Computed values

SOGGA11 run on Ca2Cu4Zn3Al [P-4m2], neutral Ca vacancy, 30-atom cell finished: DOS within ~0.4 eV of EF = 0.447 states/eV per atom
vdW-DF3-opt2 run on Ti3Cu4Si2 [P-62m] finished: DOS within ~0.2 eV of EF = 0.472 states/eV per atom
PET-MAD-S 1.6 (machine-learned potential) run on Cu4Hf2Se5S [Pm] finished: VRH shear modulus G = 22.21 GPa, modulus of elasticity (Hill average) = 56.72 GPa, highest phonon frequency at q = 0 for the cell used in the calculation = 325.9 1/cm, mixing energy relative to Cu₂HfS₃ and Cu₂HfSe₃ in the P21/m structure = -0.274 meV/atom, isotropic Poisson ratio (VRH) = 0.277, longitudinal wave velocity of the polycrystalline aggregate = 3.246 km s⁻¹
GGA-PBEsol run on U-Ni-In compound UNi₂In [#225], (110) slab, 9.0 Å slab finished: workfunction = 3.2 eV
r²SCAN run on MgY₃Ir₂RhZn₂ (010) [#38], 18.5 Å slab finished: surface formation energy = 1.5 J/m^2
rMS-RPBEl run on In₂CuMnS₄ (indium copper manganese sulfide) [#121], Zn_In, 1-in-8 replacement (remark: doubtful: the cells may differ in a second way, such as a distortion that only some of them made, so their differences needn't come from the stated change) finished: DOS within ~0.4 eV of EF = 0.217 states/eV per atom, spin polarization ratio near the Fermi energy = -30.24 %, total magnetization of the cell = 19.27 μ_B
r2SCAN-L run on Ti₅NbSb₂ (titanium niobium antimonide) [#115] finished: calculated Eg = 0.0 eV
GGA-PBEsol run on Ni-Al compound Ni₇Al₃ [#12] finished: Debye temperature ΘD from the average sound velocity = 499.8 K
PET-OMat-S (machine-learned potential) run on RuAsSe (001) [#14], 5.7 Å slab finished: surface formation energy = 0.8 J/m^2
MACE-MPA-0 (machine-learned potential) run on FeTi₂Si₂ (iron titanium silicide) [#127] finished: atomic volume = 14 Å3/atom
HSE run on Be3HgZn2Te6 [P3m1], neutral Te vacancy (next to 3 Be and 1 Zn), 36-atom cell, from the pure elements (remark: doubtful: it includes the strain energy of another functional's geometry) finished: formation energy = 4.0 eV
GGA-PBEsol run on L12 ScAl₃ [#221], V_Sc⁰, 32-site supercell, μ_Sc at the Sc-rich limit finished: formation energy = 2.6 eV
AM05 run on Ti₃TaGa₂C₂ (titanium tantalum gallium carbide) [#156], Cl_C (next to 6 Ti), 1-in-8 replacement (remark: doubtful: it includes the strain energy of another functional's geometry) finished: substitutional energy = 1.6 eV
r²SCAN run on In3GaAl4Sb7As [Pm] finished: E_form = -0.3 eV atom⁻¹
HISS run on In₃PSb₂ (112̄0) [#164], 8.0 Å slab finished: DOS within ~0.2 eV of EF = 0.395 states/eV per atom
r²SCAN run on LaPtAlO₆ (lanthanum platinum aluminum oxide) [#149], V_O⁰, 27-atom host supercell finished: largest host-atom relaxation distance = 0.435 Å